A palladium-for-silicon substitution in CN4Si2 in Aea2 was studied in r²SCAN (remark: the spin is unsure), where its Pd local moment for q = +1 (PAW sphere) equals 0.18 Bohr magnetons, its Pd local moment for q = -1 (PAW sphere) equals 0.51 Bohr magnetons, its Pd local moment for q = -2 (PAW sphere) equals 1.17 Bohr magnetons and its Pd local moment for q = -3 (PAW sphere) equals 0.67 Bohr magnetons.
Cleavage along a (111) plane doped with P at Si sites in Si in Fd-3m (P on the relaxed fracture surface, cleaved across a 2.36 Å interplanar gap, 7.8 P atoms/nm² in the plane (1 per primitive planar cell), neutral supercell) was studied in r²SCAN (remark: may be a surface state), where its ionization energy from the highest occupied level of the P-containing surface equals 5.49 eV.
The reaction F(g) → F(surface) on Ag(111) surface carrying 13.9 adsorbed fluorine atoms per nm², with no termination before adsorption (0.86 nm^2 surface supercell) was studied in rev-vdW-DF2//r²SCAN+rVV10 (remark: r2SCAN+rVV10 missed its lab check; a rebuilt layer, which a real surface needn't reach), where its avg. reaction energy, zero to current coverage equals -3.39 eV.
the second transition state for hydrolysis of the Si–O bond in the SiO2 cluster model Si(OSiH3)F2-OSiH3 in water (6 further explicit waters, in pure water, associative path; at this point: 2 H transfers) was studied in ωB97M-V/SMD//B3LYP-D4, where its Si–O(leaving group) Wiberg bond index equals 0.71, its IAO-derived charge of the silicon center equals 1.96 e and its partial charge on the leaving oxygen from intrinsic atomic orbital analysis equals -1.02 e.
Within PBEsol (partly with r²SCAN force constants) + T-matrix and Boltzmann transport, a chromium-for-carbon substitution in 3C-CSi (charge state +2, 2 unpaired electrons, off-site Cr resembling a vacancy-interstitial pair, free-carrier scattering neglected, defect concentration 1 × 10²⁰ cm⁻³) (remark: the same calculation in r2SCAN missed its lab check on dopants that give free carriers; the defect's scattering is probably a little low; leaves out scattering by the defect's spin or reorientation; may not be converged in the phonon mesh; from a small supercell, whose images affect the defect strongly; the force constants are rough; sensitive to a small gap between the defect's levels) is found to have a lattice thermal conductivity κL at 200 K of 161 W/mK, a lattice thermal conductivity κL at 400 K of 105 W/mK and a lattice thermal conductivity κL at 600 K of 80.9 W/mK.
Within harmonic transition-state theory on RPBE//rev-vdW-DF2, the reaction AlH2Cl* → AlH2* + Cl* on Al-terminated D023-ZrAl3(110) is found to have a log₁₀ of the forward rate constant kf (s⁻¹) at 200 °C of 8.7, a log₁₀ of the forward rate constant kf (s⁻¹) at 300 °C of 9.4, a log₁₀ of the forward rate constant kf (s⁻¹) at 400 °C of 9.9, a log10 of the reverse rate constant in s⁻¹ at 300 °C, per site at unit coverages of 10.7 and a base-10 logarithm of the reactive sticking coefficient at 300 °C of 0.0.
a single Mn atom adsorbed at the B step edge (triangular microfacet) of Hf(0001) was studied in transition-state theory on RPBE with PBEsol's prefactor (remark: the same calculation in r2SCAN+rVV10 missed its lab check on barriers; functionals disagree on its spin; the prefactor is assumed, and may be tenfold off), where its Γex per path for step descent at 25 °C equals 290 s⁻¹, its Γex per path for step descent at 100 °C equals 27000 s⁻¹, its Γex per path for step descent at 250 °C equals 4.6e+06 s⁻¹ and its Γex per path for step descent at 400 °C equals 8.1e+07 s⁻¹.
Within transition-state theory with Eckart tunneling on r²SCAN-D4//ωB97X-D3(BJ), the gas-phase ligand-exchange reaction SiH2I2 + SiH(CH3)3 → SiH3I + SiI(CH3)3 (remark: not checked against measurements; part of the path wasn't followed, so the barrier may be higher) is found to have a log10 rate constant (cm3 molecule-1 s-1, 100 °C, high-P limit) of -32.7, a log10 rate constant (cm3 molecule-1 s-1, 200 °C, high-P limit) of -28.8, a log10 rate constant (cm3 molecule-1 s-1, 300 °C, high-P limit) of -26.3 and a log10 rate constant (cm3 molecule-1 s-1, 400 °C, high-P limit) of -24.5.